ωB97M-V//r2SCAN+rVV10 predicts that the reaction Al(hfac)* + 2 F* → AlF2(hfac)(g) at the added Al atom (originally bonded to 5 F) on α-AlF3(01-12) with one added AlF3 unit (1.92 nm² cell) (remark: not checked against measurements; a state may be metastable) has a ΔE_des of the etch product of 3.03 eV.
rev-vdW-DF2//r2SCAN+rVV10 predicts that the reaction Hf(NH3)2* + 4 F* → Hf vacancy + HfF4(NH3)2(g) at a top Hf atom (originally bonded to 5 F and 1 O) on amorphous HfO2 (6.7 F nm⁻²) (1.19 nm² cell) (remark: not checked against measurements; a state may be metastable; one patch of a glass that a learned potential made; the surface is metastable, as it has a lower form) has a ΔE_des of the etch product of 3.61 eV.
ωB97M-V//r2SCAN+rVV10 gives the reaction GaCl* + 2 F* → Ga vacancy + GaF2Cl(g) at a top Ga atom (originally bonded to 6 F) on hexacoordinate site on the (01-12) face of GaF3 (2.01 nm² cell) (remark: not checked against measurements) a ΔE_des of the etch product of 4.22 eV.
r2SCAN+rVV10 gives the reaction Zr(CH3)3* + F* → Zr vacancy + ZrF(CH3)3(g) at a top Zr atom (originally bonded to 6 F) on (100) surface of β-ZrF4 (1.54 nm² cell) (remark: not checked against measurements) a ΔE_des of the etch product of 2.72 eV.
rev-vdW-DF2//r2SCAN+rVV10 gives the reaction Zn(PEt3)* + 2 F* → Zn vacancy + ZnF2(PEt3)(g) at a top Zn atom (originally bonded to 4 F and 1 O) on fluorinated wz-ZnO(10-10), 11.9 F nm⁻² (1.34 nm² cell) (remark: not checked against measurements; a state may be metastable; the surface is metastable, as it has a lower form) a ΔE_des of the etch product of 2.55 eV.
ωB97M-V//r2SCAN+rVV10 predicts that the reaction InCl3(py)2* + 3 H* (on O) → In vacancy holding 3 H + InCl3(py)2(g) (py = pyridine) at a top In atom (originally bonded to 5 O) on bare bixbyite In2O3(111) (1.78 nm² cell) (remark: not checked against measurements; a state may be metastable) has a ΔE_des of the etch product of 3.09 eV.
rev-vdW-DF2//r2SCAN+rVV10 predicts that the reaction Zr(C2H5)2* + 2 F* → Zr vacancy + ZrF2(C2H5)2(g) at a top Zr atom (originally bonded to 6 F) on β-ZrF4(-111) (1.80 nm² cell) (remark: not checked against measurements) has a ΔE_des of the etch product of 1.70 eV.
ωB97M-V//r2SCAN+rVV10 predicts that the reaction HfCl4* → Hf vacancy + HfCl4(g) at a top Hf atom (originally bonded to 6 F) on amorphous HfF4 (1.39 nm² cell) (remark: not checked against measurements; a state may be metastable; one site of one small amorphous model) has a ΔE_des of the etch product of 2.20 eV.
RPBE//r2SCAN+rVV10 predicts that the reaction Ni(tfac)* + Cl* → Ni vacancy + NiCl(tfac)(g) (tfac = trifluoroacetylacetonate) at a top Ni atom (originally bonded to 5 Cl) on NiCl2(10-14) (1.44 nm² cell) (remark: not checked against measurements) has a ΔE_des of the etch product of 0.55 eV.
ωB97M-V//r2SCAN+rVV10 gives the reaction Al(CO)2* + 3 F* → Al vacancy + AlF3(CO)2(g) at a top Al atom (originally bonded to 2 O and 2 F) on amorphous Al2O3 with 7.2 F per nm² (1.11 nm² cell) (remark: not checked against measurements; a state may be metastable; one patch of a glass that a learned potential made; the surface is metastable, as it has a lower form) a ΔE_des of the etch product of 1.89 eV.
rev-vdW-DF2//r2SCAN+rVV10 predicts that the reaction Zn(OCH3)* + F* → Zn vacancy + ZnF(OCH3)(g) at a top Zn atom (originally bonded to 5 F) on ZnF2(110) (1.65 nm² cell) (remark: not checked against measurements) has a ΔE_des of the etch product of 3.49 eV.
RPBE//r2SCAN+rVV10 predicts that the reaction Mg(hfac)2* → Mg vacancy + Mg(hfac)2(g) at a top Mg atom (originally bonded to 5 Cl) on MgCl2(10-14) slab (1.56 nm² cell) (remark: not checked against measurements) has a ΔE_des of the etch product of -0.19 eV.
rev-vdW-DF2//r2SCAN+rVV10 predicts that the reaction La(DME)* + 3 F* → La vacancy + LaF3(DME)(g) (DME = 1,2-dimethoxyethane) at a top La atom (originally bonded to 9 F) on LaF3(0001) (1.33 nm² cell) (remark: not checked against measurements) has a ΔE_des of the etch product of 4.96 eV.
RPBE//r2SCAN+rVV10 gives the reaction In(hfac)* + 2 F* → In vacancy + InF2(hfac)(g) at a top In atom (originally bonded to 6 F) on InF3(01-12) (1.17 nm² cell) (remark: not checked against measurements) a ΔE_des of the etch product of 2.27 eV.
rev-vdW-DF2//r2SCAN+rVV10 predicts that the reaction Y(acac)2* + F* → Y vacancy + YF(acac)2(g) at a top Y atom (originally bonded to 8 F) on YF3(010) slab (1.66 nm² cell) (remark: not checked against measurements; a state may be metastable) has a ΔE_des of the etch product of 4.35 eV.
rev-vdW-DF2//r2SCAN+rVV10 gives the reaction Ga(Me2amd)3* + 3 H* (on O) → Ga vacancy holding 3 H + Ga(Me2amd)3(g) (Me2amd = N,N'-dimethylacetamidinate) at a top Ga atom (originally bonded to 3 O) on clean β-Ga2O3(010) (1.37 nm² cell) (remark: not checked against measurements; a state may be metastable; crowded by its periodic images; the surface is metastable, as it has a lower form) a ΔE_des of the etch product of 4.34 eV.
HSE06-D3(BJ)//r2SCAN+rVV10 gives the reaction Al(Me2amd)3* → Al vacancy + Al(Me2amd)3(g) (Me2amd = N,N'-dimethylacetamidinate) at a top Al atom (originally bonded to 4 F and 2 O) on amorphous AlOF (in a rebuilt form of the surface, 1.39 nm² cell) (remark: not checked against measurements; a state may be metastable; one site of one small amorphous model) a ΔE_des of the etch product of 3.74 eV.
RPBE//r2SCAN+rVV10 predicts that the reaction Sn(hfac)* + 3 F* → Sn vacancy + SnF3(hfac)(g) at a top Sn atom (originally bonded to 6 F) on SnF4(001) slab (1.65 nm² cell) (remark: not checked against measurements) has a ΔE_des of the etch product of 0.59 eV.
rev-vdW-DF2//r2SCAN+rVV10 gives the reaction Hf(py)2* + 4 F* → Hf vacancy + HfF4(py)2(g) (py = pyridine) at a top Hf atom (originally bonded to already come out onto the surface, 6.3 Å from its site, and has 6 F) on fluorinated m-HfO2(-111), F areal density 18.3 × 10¹⁴ cm⁻² (in a rebuilt form of the surface, 1.31 nm² cell) (remark: not checked against measurements; crowded by its periodic images; the surface has many rebuilt forms, and lower ones may exist; the surface is metastable, as it has a lower form) a ΔE_des of the etch product of 3.37 eV.
r2SCAN+rVV10 predicts that the reaction Cu(C2H5)* + Cl* → Cu vacancy + CuCl(C2H5)(g) at a top Cu atom (originally bonded to 4 Cl) on CuCl2(001) (1.67 nm² cell) (remark: not checked against measurements; a lower magnetic state may exist; a state may be metastable; an electron also moves, which the equation doesn't show; its electronic state is in doubt) has a ΔE_des of the etch product of 3.48 eV.